When HCHO adsorbed on Al/Cu-terminated θ-CuAl₂ (101) slab is calculated with rev-vdW-DF2, the change in zero-point energy upon adsorption is 0.09 eV, the net Bader charge of the adsorbate is -1.44 e, the work function change upon adsorption at one adsorbate per 1.41 nm² is -0.05 eV and the maximum harmonic vibrational wavenumber of the adsorbate is 2962 cm-1.
When Ni(iPr-dad)2 adsorbed on Al-terminated NiAl(100) (iPr-dad: 1,4-diisopropyl-1,4-diazabutadiene) is calculated with rev-vdW-DF2, the change in zero-point energy upon adsorption is -0.09 eV, the net Bader charge of the adsorbate is -2.48 e, the work function change upon adsorption at one adsorbate per 1.49 nm² is -0.93 eV and the maximum harmonic vibrational wavenumber of the adsorbate is 3070 cm-1.
We ran rev-vdW-DF2 on Mo(N(CH3)2)4 adsorbed on Si-terminated Mo5Si3(110) (remark: some starts fell apart, so it may be short-lived) and found that its change in zero-point energy upon adsorption is 0.14 eV, its net Bader charge of the adsorbate is -0.84 e, its work function change upon adsorption at one adsorbate per 1.68 nm² is -1.55 eV and its maximum harmonic vibrational wavenumber of the adsorbate is 3038 cm-1.
When the Al(CH₂CHCH₂)(N(CH₃)₂)2 adsorbate on the aluminum-terminated Ni₂Al₃ (101̄1) surface is calculated with rev-vdW-DF2, the change in zero-point energy upon adsorption is 0.02 eV, the net Bader charge of the adsorbate is -2.09 e, the work function change upon adsorption at one adsorbate per 1.93 nm² is -0.43 eV and the maximum harmonic vibrational wavenumber of the adsorbate is 3035 cm-1.